| formula | space group | case | functional | remark | result | observed |
|---|---|---|---|---|---|---|
| 10H-ZnS | P63mc | -1.5% biaxial strain in the (10-10) plane | DFT (PBE) | - | mean electron effective mass 0.17 m_e | unstrained ZnS (phase not stated): electron mass 0.28 m_e (300 K) |
| Cd5S2Se2Te | No. 119 | - | PET-OMAD-S+D3(BJ) (machine-learned potential) | - | volume 27 Å³/atom | - |
| 2H-SiC | - | initial structure: wurtzite | PBE+D3(BJ) | doubtful: it includes the strain energy of another functional's geometry | energy relative to the P3m1 structure 3.89 meV/atom | - |
| AlBN2 | No. 160 | -1% biaxial strain parallel to (0001) | DFT (PBE) | - | mean electron effective mass 0.43 m_e | - |
| Pb3HfSn2O9 | No. 65 | - | DFT (PBE) | doubtful: it includes the strain energy of another functional's geometry | formation energy -1.8 eV/atom | - |
| CdHgTe2 | No. 156 | P3m1 chemical order, 12% hetero-pairs | Stillinger-Weber (force field) | - | volume 34 Å³/atom | - |
| Zn3SSe2 | No. 36 | - | DFT (PBE) | - | hole mass (harmonic mean over directions) 0.332 m_e | - |
| ScFeO3 | No. 148 | using the GaFeO3 cell parameters | DFT (PBE) | - | net magnetic moment 0.0 μB/atom | - |